First-principles data

Compound & Symmetry & Functional & Peak power factor with electrons at 600 K by AMSET along the best axis [μW/(cm K²)] & Conductivity with 10¹⁹ electrons per cm³ at 600 K by AMSET [S/cm] & Mobility with 10¹⁹ electrons per cm³ at 600 K by AMSET [cm²/(V s)] \\
\hline
AgGa$_{3}$As$_{2}$Se$_{2}$ & P$\bar{4}$m2 & AMSET without the carriers' screening of phonons (r²SCAN's bands fitted to HSE06's, with spin-orbit coupling) & 8.6 & 532 & 332 \\
Hg2BeTe3 & Cmc21 & AMSET without the carriers' screening of phonons (r²SCAN's bands fitted to HSE06's, with spin-orbit coupling) & 4.7 & 287 & 179 \\